PBEsol run on ordered In₀.₅Al₀.₅Se (Cc) (remark: doubtful) finished: static relative permittivity = 25.3
r2SCAN+rVV10 run on ScGe₂SbSe₄S (Cm) finished: electron effective mass m* = 0.26 m₀